{"formula": "β-Si3N4(0001) slab with coverages of 6.0 nm⁻² for Si-H and 6.0 nm⁻² for NH", "case": "reaction Si-H* + HfCl4 → Si-Cl* + HfHCl3, 1.50 nm² cell, gas at 10 Pa", "xc": "transition-state theory on HSE06-D3(BJ)//r²SCAN+rVV10", "remark": "not checked against measurements", "activation energy from the local Arrhenius slope for gaseous product desorption at 250 °C [eV]": 0.80, "log10 of the rate coefficient for desorption of the gaseous product in s⁻¹ at 250 °C": 9.8}
{"formula": "Cu2O(100) surface bearing 5.6 bridging OH groups per nm², representing the native oxide of copper", "case": "reaction O-H* + Ru(EtCp)(dmpd) → O-Ru(EtCp)* + Hdmpd (Ru(EtCp)(dmpd) = (2,4-dimethylpentadienyl)(ethylcyclopentadienyl)ruthenium), 1.43 nm² cell, gas at 10 Pa", "xc": "transition-state theory on HSE06-D3(BJ)//r²SCAN+rVV10", "remark": "not checked against measurements", "activation energy from the local Arrhenius slope for gaseous product desorption at 250 °C [eV]": 0.74, "log10 of the rate coefficient for desorption of the gaseous product in s⁻¹ at 250 °C": 12.5}
{"formula": "amorphous Ta2O5 surface with an OH density of 4.7 nm⁻²", "case": "reaction O-H* + Ru(EtCp)2 → O-Ru(EtCp)* + EtCpH (Ru(EtCp)2 = bis(ethylcyclopentadienyl)ruthenium) at a full inhibitor layer of acetic acid (bound by AcOH + OH* → C2H3O2* + H2O; 3.9 per nm²), less one molecule per cell,, 1.27 nm² cell, gas at 10 Pa", "xc": "transition-state theory on r²SCAN+rVV10", "remark": "not checked against measurements; one patch of a glass that a learned potential made; other bonds change too; the slab has a lower form; with estimated vibrations", "activation energy from the local Arrhenius slope for gaseous product desorption at 250 °C [eV]": 1.14, "log10 of the attempt frequency for desorption of the volatile product in s⁻¹ at 250 °C": 19.6, "log10 of the rate coefficient for desorption of the gaseous product in s⁻¹ at 250 °C": 8.7}
{"formula": "bare Ru(0001)", "case": "reaction C6H13S* + H2 → HexSH + H* at a full inhibitor layer of hexanethiol (bound by HexSH → C6H13S* + ½ H2; 5.7 per nm²), 1.57 nm² cell, gas at 10 Pa", "xc": "transition-state theory on optB88-vdW//r²SCAN+rVV10", "remark": "r2SCAN+rVV10 missed its lab check on layers' densities and losses", "activation energy from the local Arrhenius slope for gaseous product desorption at 250 °C [eV]": 1.35, "log10 of the rate coefficient for desorption of the gaseous product in s⁻¹ at 250 °C": 6.5}